First-principles data

crystal	space group	system	theory	remark	surface formation energy [J/m^2]
WMo2Si6	Fmmm	(010)-oriented surface, 7.8 Å thick layer	LDA	doubtful: it includes the strain energy of another functional's geometry	2.65